{"formula": "ScHf4Ti", "sg": "Amm2", "xc": "AM05", "remark": "doubtful: it includes the strain energy of another functional's geometry", "mixing enthalpy with respect to P-62m ScTi5 and P-62m ScHf5 [meV per atom]": 15.95}